Simulation summary

At the r2SCAN with HSE06 band edges level, the point defect Ti_i in GaP (gallium(III) phosphide) (under the most favourable growth conditions for the dopant, Δμ_Ti = -1.6 eV relative to the elemental phase) (remark: a lower state may be missing; an unsure finite-size correction; not checked against measurements) shows a formation energy with Fermi level at valence band top (charge +3) of 1.43 eV.

At the DFT-HSE06 level, As on O's site in HfO2 (P42/nmc) (with the pure elements as reservoirs) (remark: not checked against measurements) shows a formation energy with Fermi level at valence band top (charge +5) of -7.96 eV, a formation energy with Fermi level at valence band top (charge +1) of 5.79 eV and a formation energy with Fermi level at valence band top (charge -1) of 13.03 eV.

According to r2SCAN with HSE06 band edges, the point defect Al_i in α-quartz germania (under the most favourable growth conditions for the dopant, Δμ_Al = -4.44 eV relative to the elemental phase) (remark: a lower state may be missing; not checked against measurements) has a formation energy with Fermi level at valence band top (charge +2) of -3.24 eV and a formation energy with Fermi level at valence band top (charge +1) of -0.62 eV.

At the r2SCAN with HSE06 band edges level, Y on Zr's site in PbZrO3 (Pbam) (in the growth that favours it most, with chemical potentials relative to the elements of -8.3 eV for Y and -9.04 eV for Zr) (remark: not checked against measurements) shows a formation energy with Fermi level at valence band top (charge -1) of 2.07 eV and a formation energy with Fermi level in mid gap of 0.14 eV.